Simulation summary

## Na<sub>2</sub>PdC<sub>2</sub> (space group P-3m1, No. 164)
r2SCAN with spin–orbit coupling results
remark: The undoped crystal's own electrons and holes change the coefficient by 10 μV/K or more up to 10¹⁹ per cm³ at 900 K, and the second set's often at heavier doping and lower temperature too. Those values hang on the gap, and on giving electrons and holes the same relaxation time. r2SCAN usually makes a gap too narrow. HSE06 gives these bands a gap of 1.49 eV
undoped electrical conductivity over relaxation time at 600 K: 0.0020 ×10¹⁸ per Ω m s
undoped electrical conductivity over relaxation time at 900 K: 0.080 ×10¹⁸ per Ω m s

## Na2MnP2O7 (space group P-1)
r2SCAN+U and HSE06 results
electronic dielectric constant: 2.52
ε<sub>ion</sub>: 6.43
refractive index n: 1.59
birefringence δ: 0.012
normal-incidence reflectance below the band gap: 0.052
electronic contribution to the polarizability: 11.6 Å³ per formula unit

## thallium thorium fluoride Tl3ThF7 (space group Cmcm)
r2SCAN results
rms vibrational amplitude of F in the a direction at 298 K: 0.161 Å
u<sub>rms</sub>(F) along b at 298 K: 0.152 Å
rms displacement of F along c at 298 K: 0.137 Å

## NiFeTeO<sub>6</sub> (space group P4<sub>2</sub>nm, No. 102)
r2SCAN+U results
Ni-projected mean phonon frequency: 275 cm^-1
Fe-projected mean phonon frequency: 248 cm^-1
Te-projected mean phonon frequency: 236 cm^-1
O-projected mean phonon frequency: 448 cm^-1

## Zr<sub>2</sub>RuPtSb<sub>2</sub> (space group I-42d, No. 122)
r2SCAN results
phonon free energy F<sub>ph</sub>(50 K): 29 meV atom⁻¹
phonon free energy F<sub>ph</sub>(100 K): 26 meV atom⁻¹
phonon free energy F<sub>ph</sub>(200 K): 7 meV atom⁻¹
phonon free energy F<sub>ph</sub>(298 K): -22 meV atom⁻¹
phonon free energy F<sub>ph</sub>(600 K): -157 meV atom⁻¹
phonon free energy F<sub>ph</sub>(1000 K): -395 meV atom⁻¹

## α-quartz-type FePO4 (space group P3121)
r2SCAN+U results
average on-site force constant of Fe: 361 N/m
average on-site force constant of P: 982 N/m
average on-site force constant of O: 356 N/m

## Sr<sub>3</sub>AlSb<sub>3</sub> (space group Cmce, No. 64)
r2SCAN and r2SCAN+rVV10 results
ε(0): 15.7

## Dy1 P1 S4 (space group I41/acd)
r2SCAN results
phonon free energy F<sub>ph</sub>(50 K): 46 meV atom⁻¹
phonon free energy F<sub>ph</sub>(100 K): 43 meV atom⁻¹
phonon free energy F<sub>ph</sub>(200 K): 27 meV atom⁻¹
phonon free energy F<sub>ph</sub>(298 K): 2 meV atom⁻¹
phonon free energy F<sub>ph</sub>(600 K): -114 meV atom⁻¹
phonon free energy F<sub>ph</sub>(1000 K): -326 meV atom⁻¹